DFT results

| Compound | Symmetry | Case | Theory | Remark | Result |
|---|---|---|---|---|---|
| Na4MoN2SO | P1 | - | PET-MAD-S 1.6 (machine-learned potential) | - | Voigt–Reuss–Hill shear modulus 17.73 GPa; isotropic Young's modulus in the Voigt–Reuss–Hill (VRH) scheme 45.69 GPa; maximum zone-centre phonon frequency ω_max of the modelled cell 945.9 cm^-1; ν_VRH 0.288; longitudinal wave velocity of the polycrystalline aggregate 4.623 km s⁻¹; polycrystalline shear wave velocity 2.521 km s⁻¹ |
| MgCdS2(100) surface | P-4m2 | 10.2 Å slab | hybrid DFT (HSE06) | - | average nearest-neighbor distance ⟨d_NN⟩ 2.444 Å; z_max − z_min of the slab's atomic positions 8.466 Å; minimum atomic pair distance r_min 2.369 Å |
| MgSc5Ni4 | P4/mmm | (110) surface, 8.9 Å film | r2SCAN+rVV10 | - | density of states within about 0.2 eV of the Fermi energy 0.703 states/eV per atom |
| Ru3Al2Si | P2/m | - | hybrid DFT (HSE06) | - | calculated electronic band gap 0.0 eV |
| WAl12 | Im-3 | Sn-on-Al substitution (Sn_Al), substitution level 1/24 | TM | doubtful: it includes the strain energy of another functional's geometry | energy of substitution 0.3 eV |
| Ti4Rh3 | R-3 | neutral Rh vacancy (V_Rh), supercell size: 28 atoms | hybrid DFT (HSE06) | - | density of states within about 0.4 eV of the Fermi energy 0.636 states/eV per atom |
| Sn3SbBi3 | P-1 | - | TM | - | density of states within about 0.4 eV of the Fermi energy 0.554 states/eV per atom |
| FeMn4CoPt4 | Amm2 | - | DFT (PBEsol) | - | E_form 0.0 eV/atom |
| ilmenite-type calcium stannate | - | Na-on-Ca substitution (Na_Ca), substitution level 1/8 | DFT (r2SCAN) | - | unit-cell parameter a 5.493 Å; lattice parameter c 15.38 Å; average bond length at the dopant site (6 nearest neighbors) 2.423 Å; relative change in volume per atom 0.157 % |
| La5Ag4Al | P4/mmm | Si-on-Al substitution (Si_Al), substitution level 1/4 | hybrid DFT (HSE06) | - | density of states within about 0.4 eV of the Fermi energy 0.729 states/eV per atom |
| TaNb3W5 | Imm2 | - | hybrid DFT (HSE06) | - | average volume per atom 17 Å^3/atom |
| Ga3N2P | Cm | - | BEEF-vdW | - | calculated largest energy gap near the Fermi level 0.300 eV; calculated HOMO-LUMO energy gap ΔE_HL 0.300 eV |